Crystal	Symmetry	Theory	Remark	E$_{f}$ [eV/atom]
CdSnS2	P-6m2	rVV10	-	-0.4
Ga$_{4}$ZnCdO$_{8}$	F-43m	MACE-MPA-0+D3(BJ) (machine-learned potential)	-	-1.9
Co6TbGe6	P6/mmm	PBE	-	-0.3
SnZnNb$_{6}$	Pm-3	PBE	-	-0.1
Cs2Sn2Cl3Br3	P-4m2	LAK	doubtful: it includes the strain energy of another functional's geometry	-1.6
AlAgCaLi	F-43m	PBEsol	-	-0.2
ordered RbTa0.5Nb0.5S3	Fm-3m	revPBE	doubtful: it includes the strain energy of another functional's geometry	-0.9
WTiSe2Te2	P-6m2	PBE+D3(BJ)	-	-0.5
Ni$_{2}$CaAs$_{2}$	I4/mmm	r2SCAN	-	-0.7
Ni$_{3}$PtGeSi$_{3}$	Pm	LDA	doubtful: it includes the strain energy of another functional's geometry	-0.6
TaWTe$_{4}$	P-6m2	r2SCAN	doubtful: it includes the strain energy of another functional's geometry	-0.2
TiAl$_{2}$PbO$_{6}$	Imm2	LAK	doubtful: it includes the strain energy of another functional's geometry	-2.7